Simulation summary

Y4As2O (I4/mmm) was studied in r2SCAN+rVV10, where its mass per unit volume equals 5.71 g/cm³, its energy relative to the most stable decomposition products equals 246 meV atom⁻¹, its atomization energy per atom equals 5.50 eV atom⁻¹ and its density of states at the Fermi energy equals 0.47 per eV per atom.
Within DFT-r2SCAN, TlAcO3 (P21/m) is found to have a mass per unit volume of 8.15 g/cm³, an energy relative to the most stable decomposition products of 31 meV atom⁻¹ and an atomization energy per atom of 5.00 eV atom⁻¹.